{"compound": "amorphous In-Ga-Zn oxide (In:Ga:Zn = 3:1:1)", "system": "In atom (bonded to 6 O at 2.07 to 2.28 Å), defect-free, quenched sample 2", "method": "r²SCAN", "remark": "such values missed their lab check, which had only other elements; a learned potential made the glass", "QCC C_Q for In-115 [MHz]": -209, "ηQ": 0.38}
{"compound": "amorphous InGaZnO_x (In/Ga/Zn molar ratio 3/1/2)", "system": "In atom (bonded to 4 O; 2.67 Å from the defect) at interstitial H (charge -1; as a hydroxyl; nearest metals Zn at 2.4 Å, Zn at 2.4 Å, Zn at 2.6 Å, In at 2.6 Å and In at 2.7 Å)", "method": "HSE06 on r2SCAN geometries", "remark": "such values missed their lab check, which had only other elements; a learned potential made the glass; it may ionize in a larger cell; metals trap two of the electrons, and in HSE06 such forms are almost never as stable as charge +1", "QCC C_Q for In-115 [MHz]": -304}
{"compound": "amorphous InGaZnO_x (In/Ga/Zn molar ratio 10/1/1)", "system": "In atom (bonded to 6 O; 3.91 Å from the defect) at an O vacancy (charge +2; the missing O was bonded to 2 In and 1 Ga; nearest metals In at 2.0 Å, In at 2.2 Å, Ga at 2.3 Å, In at 3.6 Å and Zn at 3.8 Å)", "method": "HSE06 on r2SCAN geometries", "remark": "such values missed their lab check, which had only other elements; a learned potential made the glass; includes a lasting rearrangement of the glass", "QCC C_Q for In-115 [MHz]": -351}
{"compound": "a-In-Zn-O (cation ratio In:Zn = 1:1)", "system": "In atom (bonded to 5 O; 2.87 Å from the defect) at interstitial H (charge -1; as H on metal; nearest metals In at 2.0 Å, In at 2.0 Å, Zn at 2.8 Å, In at 2.9 Å and In at 3.8 Å)", "method": "HSE06 on r2SCAN geometries", "remark": "such values missed their lab check, which had only other elements; a learned potential made the glass; usually not the lowest form at this charge", "QCC C_Q for In-115 [MHz]": -150}
{"compound": "amorphous InGaZnO4 quenched at 270 K/ps", "system": "In atom (bonded to 6 O at 2.13 to 2.42 Å), undefected host, quenched structure no. 4", "method": "LAK on r2SCAN geometries", "remark": "such values missed their lab check, which had only other elements; a learned potential made the glass", "QCC C_Q for In-115 [MHz]": -172}
{"compound": "amorphous In-Ga-Zn oxide (In:Ga:Zn = 2:1:2)", "system": "In atom (bonded to 6 O at 2.09 to 2.61 Å), defect-free, quenched sample 3", "method": "HSE06 on r2SCAN geometries", "remark": "such values missed their lab check, which had only other elements; a learned potential made the glass", "QCC C_Q for In-115 [MHz]": -258}
{"compound": "amorphous In-Ga oxide (In:Ga = 1:1)", "system": "In atom (bonded to 5 O; 3.07 Å from the defect) at interstitial H (charge -1; as a hydroxyl; nearest metals Ga at 2.3 Å, In at 2.5 Å, In at 2.8 Å, In at 3.1 Å and In at 3.4 Å)", "method": "HSE06 on r2SCAN geometries", "remark": "such values missed their lab check, which had only other elements; a learned potential made the glass; metals trap two of the electrons, and in HSE06 such forms are almost never as stable as charge +1; includes a lasting rearrangement of the glass", "QCC C_Q for In-115 [MHz]": -346}
{"compound": "amorphous InGaZnO_x (In/Ga/Zn molar ratio 2/2/1)", "system": "In atom (bonded to 5 O; 3.12 Å from the defect) at interstitial H (charge -1; as H on metal; nearest metals In at 1.7 Å, In at 3.1 Å, In at 3.2 Å, Ga at 3.4 Å and Ga at 3.5 Å)", "method": "HSE06 on r2SCAN geometries", "remark": "such values missed their lab check, which had only other elements; a learned potential made the glass; usually not the lowest form at this charge; includes a lasting rearrangement of the glass", "QCC C_Q for In-115 [MHz]": -262}
{"compound": "amorphous InGaZnO_x (In/Ga/Zn molar ratio 1/1/2)", "system": "In atom (bonded to 6 O; 2.82 Å from the defect) at interstitial H (charge +1; as a hydroxyl; nearest metals Zn at 2.5 Å, Zn at 2.6 Å, In at 2.7 Å, In at 2.8 Å and Ga at 2.9 Å)", "method": "HSE06 on r2SCAN geometries", "remark": "such values missed their lab check, which had only other elements; a learned potential made the glass; includes a lasting rearrangement of the glass", "QCC C_Q for In-115 [MHz]": 197}
{"compound": "amorphous InGaZnO_x (In/Ga/Zn molar ratio 4/2/3)", "system": "In atom (bonded to 5 O; to 6 O without the defect; 2.54 Å from the defect) at an O vacancy (charge 0; the missing O was bonded to 3 In and 1 Zn; nearest metals In at 1.8 Å, Zn at 1.8 Å, In at 2.5 Å, In at 3.1 Å and Zn at 3.6 Å)", "method": "r²SCAN", "remark": "such values missed their lab check, which had only other elements; a learned potential made the glass", "QCC C_Q for In-115 [MHz]": -159, "ηQ": 0.64}
{"compound": "amorphous InGaZnO_x (In/Ga/Zn molar ratio 5/1/6)", "system": "In atom (bonded to 5 O; to 6 O without the defect; 2.22 Å from the defect) at an O vacancy (charge 0; the missing O was bonded to 3 In; nearest metals In at 1.3 Å, In at 2.2 Å, In at 3.0 Å, Zn at 3.3 Å and In at 3.3 Å)", "method": "r²SCAN", "remark": "such values missed their lab check, which had only other elements; a learned potential made the glass; includes a lasting rearrangement of the glass", "QCC C_Q for In-115 [MHz]": -210, "ηQ": 0.84}
{"compound": "amorphous In-Zn oxide (In:Zn = 1:2)", "system": "In atom (bonded to 5 O; to 6 O without the defect; 2.38 Å from the defect) at an O vacancy (charge +2; the missing O was bonded to 1 In and 3 Zn; nearest metals Zn at 2.0 Å, Zn at 2.2 Å, In at 2.4 Å, Zn at 2.7 Å and Zn at 3.3 Å)", "method": "HSE06 on r2SCAN geometries", "remark": "such values missed their lab check, which had only other elements; a learned potential made the glass; includes a lasting rearrangement of the glass", "QCC C_Q for In-115 [MHz]": 307}
{"compound": "amorphous InGaZnO_x (In/Ga/Zn molar ratio 4/1/1)", "system": "In atom (neighbours O at 2.13, 2.17, 2.21, 2.22, 2.23 and 2.25 Å; nearest metal Zn at 3.07 Å; 2.38 Å from the defect) at interstitial H (charge +1; as a hydroxyl; nearest metals In at 2.4 Å, In at 2.6 Å, In at 2.7 Å, Zn at 2.7 Å and In at 3.1 Å)", "method": "HSE06 on r2SCAN geometries", "remark": "such values missed their lab check, which had only other elements; a learned potential made the glass", "QCC C_Q for In-115 [MHz]": 204, "ηQ": 0.65}
{"compound": "amorphous InGaZnO_x (In/Ga/Zn molar ratio 2/1/1)", "system": "In atom (bonded to 6 O; 2.89 Å from the defect) at interstitial H (charge -1; as a hydroxyl; nearest metals In at 2.8 Å, In at 2.8 Å, In at 2.9 Å, In at 3.0 Å and In at 3.1 Å)", "method": "LAK on r2SCAN geometries", "remark": "such values missed their lab check, which had only other elements; a learned potential made the glass; it may ionize in a larger cell; metals trap two of the electrons, and in HSE06 such forms are almost never as stable as charge +1; includes a lasting rearrangement of the glass", "QCC C_Q for In-115 [MHz]": 89}
{"compound": "amorphous InGaZnO_x (In/Ga/Zn molar ratio 5/1/3)", "system": "In atom (bonded to 6 O; 3.67 Å from the defect) at interstitial H (charge -1; as H on metal; nearest metals Zn at 1.7 Å, In at 1.9 Å, In at 2.9 Å, Zn at 3.1 Å and In at 3.5 Å)", "method": "r²SCAN", "remark": "such values missed their lab check, which had only other elements; a learned potential made the glass; usually not the lowest form at this charge; includes a lasting rearrangement of the glass", "QCC C_Q for In-115 [MHz]": -117, "ηQ": 0.40}
{"compound": "a-In-Ga-O (cation ratio In:Ga = 3:1)", "system": "In atom (bonded to 6 O; 3.54 Å from the defect) at interstitial H (charge -1; as a hydroxyl; nearest metals In at 2.6 Å, In at 2.6 Å, In at 2.6 Å, In at 2.8 Å and In at 3.1 Å)", "method": "HSE06 on r2SCAN geometries", "remark": "such values missed their lab check, which had only other elements; a learned potential made the glass; it may ionize in a larger cell; metals trap two of the electrons, and in HSE06 such forms are almost never as stable as charge +1; includes a lasting rearrangement of the glass; the sign means little, as η is near 1", "QCC C_Q for In-115 [MHz]": -215}
{"compound": "amorphous In-Zn oxide (In:Zn = 1:3)", "system": "In atom (bonded to 5 O; to 6 O without the defect; 2.91 Å from the defect) at interstitial H (charge +1; as a hydroxyl; nearest metals Zn at 2.3 Å, In at 2.5 Å, Zn at 2.7 Å, Zn at 2.7 Å and Zn at 2.8 Å)", "method": "LAK on r2SCAN geometries", "remark": "such values missed their lab check, which had only other elements; a learned potential made the glass; includes a lasting rearrangement of the glass", "QCC C_Q for In-115 [MHz]": 281}
{"compound": "am-In2O3", "system": "In atom (bonded to 6 O; 3.73 Å from the defect) at interstitial H (charge -1; as H on metal; nearest metals In at 1.8 Å, In at 2.0 Å, In at 2.5 Å, In at 3.3 Å and In at 3.7 Å)", "method": "HSE06 on r2SCAN geometries", "remark": "such values missed their lab check, which had only other elements; a learned potential made the glass; usually not the lowest form at this charge", "QCC C_Q for In-115 [MHz]": 301}
{"compound": "a-In-Ga-O (cation ratio In:Ga = 2:1)", "system": "In atom (bonded to 6 O at 2.11 to 2.32 Å), undefected host, quenched structure no. 2", "method": "HSE06 on r2SCAN geometries", "remark": "such values missed their lab check, which had only other elements; a learned potential made the glass", "QCC C_Q for In-115 [MHz]": -181}
{"compound": "a-In-Zn-O (cation ratio In:Zn = 2:1)", "system": "In atom (bonded to 5 O; 3.51 Å from the defect) at an O vacancy (charge +2; the missing O was bonded to 3 In; nearest metals In at 2.1 Å, In at 2.6 Å, In at 3.4 Å, In at 3.5 Å and In at 3.5 Å)", "method": "HSE06 on r2SCAN geometries", "remark": "such values missed their lab check, which had only other elements; a learned potential made the glass", "QCC C_Q for In-115 [MHz]": 194}